Calculated properties

Compound, Space group, Case, Functional, Remark, Result
monoclinic C16H14CaN2O4, "C2/c, no. 15", "(010) face, terminated by 2 O, with 2 H and 2 H beneath, from the bulk band edges", HSE06, -, electron affinity χ 3.23 eV
monoclinic CdZnTe2, "Cm, no. 8", "lithium at the cadmium position, site 2a at 0.24 0 0.74", r2SCAN+rVV10 with HSE06 band edges, -, (0/-) thermodynamic transition level above the valence band edge 0.04 eV; (0/-) thermodynamic transition level below the conduction band edge 1.79 eV
ZrSnS3, Pnma, "(101) surface, ending in Sn over S and S", r2SCAN+rVV10, -, E_CBM − E_SS (lowest unoccupied surface state) 0.14 eV; direction-averaged surface stress (tensile positive) 0.1 N/m
β-Ga2O3, -, nitrogen at the oxygen position neighboring sulfur at the oxygen position, r2SCAN, -, (3+/+) thermodynamic transition level above the valence band edge 0.35 eV; (+/-) thermodynamic transition level above the valence band edge 2.05 eV
rhombohedral LaMg3Bi3, "R-3, no. 148", "interstitial bismuth, in the growth that favours it most", r2SCAN+rVV10 with HSE06 band edges, further charges may be stable, formation energy with the Fermi level at midgap 1.81 eV
rhombohedral Sr7Hf(BO3)6, "R-3, no. 148", "oxygen monovacancy, site 18f at 0.01 0.74 0.8", DD-RSH-CAM, -, (2+/+) thermodynamic transition level above the valence band edge 4.59 eV; (2+/+) thermodynamic transition level below the conduction band edge 3.69 eV; (+/0) thermodynamic transition level above the valence band edge 4.99 eV; (+/0) thermodynamic transition level below the conduction band edge 3.30 eV; (0/-) thermodynamic transition level above the valence band edge 7.42 eV; (0/-) thermodynamic transition level below the conduction band edge 0.86 eV
monoclinic Bi3InSn2Se8, "C2/m, no. 12", lithium at the tin position, HSE06, -, (+/-) thermodynamic transition level above the valence band edge 0.25 eV; (+/-) thermodynamic transition level below the conduction band edge 0.40 eV
orthorhombic TaIrS4, "Pmn21, no. 31", -, HSE06, -, computed electronic band gap of a single layer 1.22 eV
2H-MoS2, P63/mmc, N on S's site next to interstitial H, HSE06, shallow levels aren't counted, equilibrium charge state over the whole gap 0 e
tetragonal Ag2MgSiTe4, "I-42m, no. 121", silicon-on-magnesium antisite, r2SCAN+rVV10 with HSE06 band edges, further charges may be stable, (+/0) thermodynamic transition level above the valence band edge 0.41 eV; (+/0) thermodynamic transition level below the conduction band edge 1.01 eV; (0/2-) thermodynamic transition level above the valence band edge 1.35 eV; (0/2-) thermodynamic transition level below the conduction band edge 0.07 eV
triclinic C16H26Cu2N4O12, "P-1, no. 2", "(010) face, terminated by H (out of H2O), with a half layer of H, C, HO (out of H2O) and H beneath", r2SCAN+rVV10, -, site-projected magnetic moment of the outermost Cu atoms 0.67 μB
Na2UO4, Pbam, "neutral U vacancy, U-rich", r2SCAN, -, defect formation energy 17.30 eV
C15 PuNi2, -, "(100) face, terminated by a half layer of Ni, with Pu beneath", r2SCAN, -, direction-averaged surface stress (tensile positive) 1.9 N/m
tetragonal CaCoN, "P42/mmc, no. 131", "(100) face, Co2N-terminated, with Ca2N beneath, from the bulk band edges", HSE06, -, electron affinity χ 4.08 eV
orthorhombic Sr(OH)2, "Pnma, no. 62", "strontium monovacancy, in the growth that favours it most", r2SCAN with HSE06 band edges, further charges may be stable, defect formation energy of the -2 charge state for E_F at the valence band edge 7.67 eV
pyrochlore Sc2Si2O7, "Fd-3m, no. 227", scandium-on-silicon antisite, r2SCAN with HSE06 band edges, further charges may be stable, "zero-phonon line (ZPL) for electron capture at q = 0 4.47 eV; Franck–Condon relaxation energy on electron trapping by the 0 charge state 1.35 eV; average phonon energy for electron capture in charge state 0 76 meV; lower bound on the Huang–Rhys factor S for electron capture in charge state 0 17.8; classical activation energy for non-radiative electron capture by a centre of charge 0 1.80 eV; free-to-bound emission peak (radiative electron capture, initial q = 0) 3.12 eV"